Sn3ScCa4 (No. 140) was studied in DFT-r2SCAN, where its field gradient Vzz (Ca) equals -1.01 ×10²¹ V/m², its field gradient's asymmetry (Ca) equals 0.76, its quadrupole coupling size (Ca) equals 0.992 MHz, its highest NQR line (Ca) equals 0.199 MHz, its field gradient Vzz (Sc) equals -0.68 ×10²¹ V/m² and its field gradient's asymmetry (Sc) equals 0.00.

Within r²SCAN+rVV10, NpAc2Tl3Se6 (No. 12) is found to have an energy above hull of 25 meV/atom, a cohesive energy of 4.53 eV/atom, a density of 7.55 g/cm³ and a formation energy with spin-orbit coupling of -1.488 eV/atom.

Mn2Zr2Si2C (No. 12) was studied in DFT-r2SCAN, where its largest spin moment within a sphere equals 1.64 μB.

Within r²SCAN+rVV10, TlSb3F18 (No. 147) is found to have a field gradient Vzz (Tl) of -9.51 ×10²¹ V/m², a field gradient's asymmetry (Tl) of 0.00, a field gradient Vzz (Sb) of 5.13 ×10²¹ V/m², a field gradient's asymmetry (Sb) of 0.94, a quadrupole coupling size (Sb) of 67.3 MHz and a highest NQR line (Sb) of 18.0 MHz.

Within DFT-r2SCAN, Cs4IrO4 (C2/m) is found to have an energy of formation of -1.3 eV per atom.

Y5Sn2Ge2 (Cmce) was studied in DFT-r2SCAN, where its mean Bader basin volume (Y) equals 17.5 Å³, its mean Bader basin volume (Sn) equals 42.9 Å³ and its mean Bader basin volume (Ge) equals 33.2 Å³.

Within r²SCAN+U, RhCoAgF6 (No. 149) is found to have a net moment of 0.3 μB per atom.

In2AuPdBa (No. 129) was studied in DFT-r2SCAN, where its electrons per atom (filled shells, In 5s) equals 1.4, its band centre from the Fermi level (filled shells, In 5s) equals -5.42 eV, its electrons per atom (filled shells, In 5p) equals 2.3 and its band centre from the Fermi level (filled shells, In 5p) equals -2.54 eV.

Rh19Y5P12 (No. 189) was studied in DFT-r2SCAN, where its plasma frequency equals 1.49 eV, its rms Fermi velocity equals 1.33 ×10⁵ m/s, its resistivity times mean free path equals 32.4 ×10⁻¹⁶ Ω m², its lowest plasma frequency equals 0.89 eV, its highest plasma frequency equals 2.26 eV and its resistivity times mean free path along best axis equals 14.3 ×10⁻¹⁶ Ω m².

Sn2PtMg (No. 11) was studied in DFT-r2SCAN, where its interband ε2 (3 eV) equals 15 and its interband ε2 (5 eV) equals 7.3.

Within r²SCAN+U, Na14Mn2O9 (P-3) is found to have a bulk modulus of 58 GPa.

Within DFT-r2SCAN, BaPtAuAs2 (P4/nmm) is found to have an absorption of a small sphere in water (400 to 700 nm) of 20 μm²/μm³ and an absorption of a small sphere in water (700 to 1350 nm) of 7.6 μm²/μm³.

Within r²SCAN+rVV10, C20H20F6PS12 (P1) is found to have a daylight through a 10 nm film of 92 %, a width of hyperbolic range of 0.20 eV and a mean interband ε2 from 800 to 2500 nm of 1.2.

Sr2PdGa4Ge3 (P-4m2) was studied in DFT-r2SCAN, where its interband ε2 (0.5 eV) equals 88, its interband ε2 (0.75 eV) equals 34, its interband ε2 (1 eV) equals 28, its interband ε2 (1.25 eV) equals 32, its interband ε2 (1.5 eV) equals 24 and its interband ε2 (2 eV) equals 25.

Within r²SCAN+rVV10, KSrInTe3 (Cmcm) is found to have a mean Bader charge (K) of 0.82 e, a mean Bader charge (Sr) of 1.48 e, a mean Bader charge (In) of 0.71 e and a mean Bader charge (Te) of -1.00 e.

Within DFT-r2SCAN, GaZnMg2 (No. 38) is found to have a quadrupole coupling size (Ga) of 32.9 MHz and a highest NQR line (Ga) of 16.6 MHz.